DFT results

Formula & Space group & Case & Theory & Remark & Result & experiment \\
\hline
rock-salt TlBr & Fm-3m & using the TlCl cell parameters & r2SCAN meta-GGA & - & elastic constant C11 77.64 GPa; elastic constant C12 10.48 GPa; elastic constant C44 0.18 GPa & - \\
GeO2 & I4_1/amd & - & GGA-PBEsol & - & calculated band gap 2.4 eV & GeO2 (rutile, P42/mnm): band gap = 4.6 eV \\
GeO & - & 2D slab & GGA-PBEsol & - & electron affinity 2.7 eV & - \\
ordered Mg0.125Hg0.375Zn0.5S & Pm & under uniaxial strain of +2.25% in the [100] direction & SevenNet-0 (machine-learned potential) & - & volume 23 Å³ per atom & - \\
AuAg3 & Cmmm & under +3.6% shear between [010] and [100] & DFT-LDA & - & mean distance to the nearest neighbour 2.805 Å; shortest distance from Au to its first shell of neighbours 2.805 Å; longest distance from Au to its first shell of neighbours 2.877 Å & - \\
CdZnSSe & P3m1 & - & vdW-DF-cx & - & lowest optical phonon at the zone centre (negative if imaginary) 38.58 cm⁻¹ & - \\
Ag10Cu2Sn3Sb & Pm & - & r2SCAN meta-GGA & - & lattice constant a 6.019 Å; lattice constant b 4.708 Å; lattice constant c 10.28 Å; density 9.598 g/cm³; mean distance to the nearest neighbour 2.869 Å; β of the conventional cell 90.24 ° & - \\
Hf4CoP & P4/mcc & - & GGA-PBE & - & largest spin moment on one atom 0.000 μB & - \\
BaAlSiH & P3m1 & under biaxial strain of -0.5% in the (0001) plane & DFT-LDA & - & hole mass (harmonic mean over directions) 0.548 m_e; energy relative to the unstrained cell 0.477 meV/atom; mean in-plane stress, positive in tension -0.785 GPa & - \\
MgCo2O3 & Imm2 & - & SevenNet-0 (machine-learned potential) & not the ground state; without LO-TO splitting & top optical phonon 484 cm⁻¹ & - \\
delta-MoN & P6_3mc & under biaxial strain of +2.4% in the (0001) plane & GGA-PBE & - & strain normal to the (0001) plane -1.410 % & - \\
FePd & R-3m & spin-restricted & r2SCAN meta-GGA & - & density of states within about 0.4 eV of the Fermi level 1.924 states/eV per atom & - \\
PbO & Pmn21 & -1.6% biaxial strain in the (010) plane & DFT-LDA & doubtful & lowest optical phonon at the zone centre (negative if imaginary) 54.19 cm⁻¹ & - \\
Fe2CuNi5 & Pmmm & - & GGA-PBE & - & net moment 1.1 μB per atom & - \\
CaCH2S3Cl & C2/m & - & r2SCAN meta-GGA & - & hole mass (harmonic mean over directions) 1.107 m_e & - \\
K3Mn6O13 & C2/m & - & r2SCAN meta-GGA & - & net moment 0.9 μB per atom & - \\
InBN2 & Cm & - & rVV10 & - & density of states within about 0.4 eV of the Fermi level 0.234 states/eV per atom & - \\
MnTa2W2Cr & C2/m & - & GGA-PBE & - & energy of formation 0.0 eV per atom & - \\
MnS & Cmc2_1 & under uniaxial strain of -0.75% in the [100] direction & GGA-PBE & - & lattice constant a 3.872 Å; lattice constant b 6.653 Å; lattice constant c 6.414 Å; density 3.498 g/cm³; mean distance to the nearest neighbour 2.367 Å; shortest distance from S to its first shell of neighbours 2.367 Å & unstrained MnS (Fm-3m): density = 4 g/cm³ \\
GaSe & - & sheet, +1.5% biaxial strain in its plane & PET-OMat-S (machine-learned potential) & - & energy relative to the unstrained cell 3.675 meV/atom; mean in-plane stress, positive in tension 1.192 N/m & - \\
RuCo3NiSi10 & Imm2 & +1% biaxial strain in the (001) plane & GGA-PBEsol & - & density of states within about 0.4 eV of the Fermi level 0.370 states/eV per atom; energy relative to the unstrained cell 2.184 meV/atom; mean in-plane stress, positive in tension 2.601 GPa & - \\
KPb2PCl2 & P-6m2 & - & r2SCAN meta-GGA & - & volume 29 Å³ per atom & - \\
Na2CdSnSe4 & C2/m & under biaxial strain of -2.25% in the (010) plane & PET-OMAD-S (machine-learned potential) & - & volume 23 Å³ per atom & - \\
delafossite CuInO2 & - & - & DFT-LDA & - & energy of formation -1.3 eV per atom & - \\